DFT (r2SCAN) run on Ni7PdSi8 (P-1), (1-11) surface, no spin finished: surface energy σ = 1.68 J/m²
DFT (r2SCAN) run on TiTa4N5(10-11) surface (#166) finished: surface energy σ = 2.74 J/m²
DFT (r2SCAN) run on Sr2Sc2O5 (C2/m), (100) surface finished: surface energy σ = 0.84 J/m²
DFT (r2SCAN) run on Nb2Al2C (P-3m1), (01-12) surface finished: surface energy σ = 1.40 J/m²